DFT results

compound & system & method & remark & result \\
\hline
a-In–Ga–Zn–O with cation ratio In:Ga:Zn = 1:4:1 & Ga atom (bonded to 4 O at 1.82 to 1.88 Å) (the lower in coupling of 2 such), no defects, quench #5 & r2SCAN with semicore states & such values missed their lab check; a learned potential made the glass & ⁷¹Ga QCC (C_Q) -9.9 MHz \\
amorphous form of Ga2O3 & Ga atom (neighbours O at 1.83, 1.85, 1.86, 1.93 and 2.31 Å; nearest metal Ga at 2.94 Å; 1.93 Å from the defect) at an O vacancy (charge +2; the missing O was bonded to 3 Ga; nearest metals Ga at 1.9 Å, Ga at 2.2 Å, Ga at 2.9 Å, Ga at 3.0 Å and Ga at 3.2 Å) & r²SCAN & such values missed their lab check; a learned potential made the glass; includes a lasting rearrangement of the glass & ⁷¹Ga QCC (C_Q) 19.0 MHz; EFG asymmetry parameter η 0.63 \\
In-Ga-O in the amorphous phase (In:Ga at. ratio 1:5) & Ga atom (bonded to 5 O at 1.82 to 2.13 Å), no defects, quench #5 & r2SCAN with semicore states & such values missed their lab check; a learned potential made the glass & ⁷¹Ga QCC (C_Q) -22.2 MHz \\
Ga-Zn-O in the amorphous phase (Ga:Zn at. ratio 2:1) & Ga atom (bonded to 4 O at 1.82 to 1.90 Å) (the 4th highest in coupling of 4 such), no defects, quench #7 & LAK on r2SCAN geometries & such values missed their lab check; a learned potential made the glass; the sign means little, as η is near 1 & ⁷¹Ga QCC (C_Q) -10.7 MHz \\
amorphous In-Ga oxide (In:Ga = 2:1) & Ga atom (bonded to 4 O; 3.99 Å from the defect) at an O vacancy with one H 4.1 Å away (charge -1; as H on metal; the missing O was bonded to 1 In and 2 Ga; the metals nearest to the vacant site are In at 1.6 Å, In at 1.6 Å, In at 2.9 Å, In at 3.2 Å and Ga at 3.5 Å) & HSE06 on r2SCAN geometries & such values missed their lab check; a learned potential made the glass; metals trap two of the electrons, and in HSE06 such forms are almost never as stable as charge +1 & ⁷¹Ga QCC (C_Q) -22.2 MHz \\
Ga-Zn-O in the amorphous phase (Ga:Zn at. ratio 1:1) & Ga atom (bonded to 4 O; 3.20 Å from the defect) at an O vacancy (charge +2; the missing O was bonded to 2 Ga and 1 Zn; nearest metals Zn at 1.8 Å, Ga at 2.0 Å, Ga at 2.4 Å, Ga at 3.0 Å and Zn at 3.2 Å) & HSE06 on r2SCAN geometries & such values missed their lab check; a learned potential made the glass & ⁷¹Ga QCC (C_Q) 23.1 MHz \\
In-Ga-O in the amorphous phase (In:Ga at. ratio 1:1) & Ga atom (bonded to 5 O; 3.98 Å from the defect) at an O vacancy (charge +2; the missing O was bonded to 3 In; nearest metals In at 2.7 Å, In at 2.7 Å, Ga at 2.8 Å, In at 2.9 Å and In at 3.2 Å) & r²SCAN & such values missed their lab check; a learned potential made the glass & ⁷¹Ga QCC (C_Q) -18.1 MHz; EFG asymmetry parameter η 0.03 \\
a-In–Ga–Zn–O with cation ratio In:Ga:Zn = 2:3:1 & Ga atom (bonded to 4 O; to 5 O without the defect; 3.16 Å from the defect) at an O vacancy with one H 2.9 Å away (charge -1; as H on metal; the missing O was bonded to 2 In and 2 Ga; the metals nearest to the vacant site are Zn at 0.9 Å, In at 2.2 Å, In at 2.4 Å, Ga at 2.6 Å and Zn at 3.4 Å) & HSE06 on r2SCAN geometries & such values missed their lab check; a learned potential made the glass; metals trap two of the electrons, and in HSE06 such forms are almost never as stable as charge +1; the sign means little, as η is near 1 & ⁷¹Ga QCC (C_Q) -10.8 MHz \\